crystal, symmetry, functional, result
CrCo₃As₄, No. 6, DFT (r2SCAN), maximum spin moment within an atomic sphere 2.62 Bohr magnetons
Ag₂InGaO₄, No. 164, DFT (r2SCAN), ratio of bulk modulus to shear modulus 3.92; longitudinal acoustic velocity 5.08 km s⁻¹; shear sound velocity 2.22 km s⁻¹; average speed of sound 2.50 km s⁻¹; Debye characteristic temperature 314 K; minimum lattice thermal conductivity 0.94 W/(m·K)
WMoBeB, No. 38, DFT (r2SCAN), shortest Be–B distance 1.94 angstrom; shortest W–B distance 2.34 angstrom; shortest Mo–Be distance 2.35 angstrom
RbMnZrSe₃, No. 63, r²SCAN+rVV10, volume 25.9 A^3/atom
Ca₂GaSi, No. 38, DFT (r2SCAN), real dielectric function ε1(633 nm) 6.8; imaginary part of the relative permittivity at 633 nm 21
C₁₆H₂₀MnN₂O₁₈, No. 2, r²SCAN+U+rVV10, average QTAIM charge of N 0.36 e; average QTAIM charge of H 0.48 e; average QTAIM charge of Mn 1.61 e; average QTAIM charge of C 0.47 e; average QTAIM charge of O -1.09 e
Y₄ZrAl₅, No. 123, DFT (r2SCAN), volume 22.6 A^3/atom
Pt₁₂AuIn₃, No. 123, DFT (r2SCAN), mean Bader basin volume V_Bader of Pt 17.0 Å^3; mean Bader basin volume V_Bader of Au 15.8 Å^3; mean Bader basin volume V_Bader of In 12.6 Å^3
YMgPd₂, No. 225, DFT (r2SCAN), volume 18.9 A^3/atom
Ca₃Ag₄Au₄, No. 71, DFT (r2SCAN), interband contribution to ε2 at 0.5 eV 88; interband contribution to ε2 at 0.75 eV 47; interband contribution to ε2 at 1 eV 30; interband contribution to ε2 at 1.25 eV 25; interband contribution to ε2 at 1.5 eV 24; interband contribution to ε2 at 2 eV 12
NbW₁₄Mo, No. 65, DFT (r2SCAN), real dielectric function ε1(633 nm) 2.6; imaginary part of the relative permittivity at 633 nm 27
Rh3Zn5, Cmmm, DFT (r2SCAN), reflectivity for light of wavelength 450 nm 51 %; reflectivity for light of wavelength 550 nm 57 %; reflectivity for light of wavelength 633 nm 58 %; reflectivity for light of wavelength 650 nm 58 %
Sr₃BiMnO₆, No. 14, r²SCAN+U, electron effective mass mn* (density of states) 1.2 m0; conduction-band effective DOS at 300 K 3.4e+19 cm⁻³; E(next same-spin CB) − E(lowest CB) 0.00 eV; effective mass of holes 4.7 m0; valence band DOS mass 5.0 m0; effective valence band density of states (300 K) 2.8e+20 cm⁻³
ScCuSn, No. 186, DFT (r2SCAN), density of states at the Fermi level with spin-orbit coupling 0.15 per eV per atom
V7Co, I4/mmm, DFT (r2SCAN), resistivity–mean free path product along the worst axis 15.2 ×10⁻¹⁶ Ω m²; spin polarization of the current -19 %
RhPtIn₂, No. 123, DFT (r2SCAN), "lightness (L*) 75; CIELAB red-green coordinate a* -3; colour coordinate b* 7; CIE 1976 a,b chroma 8"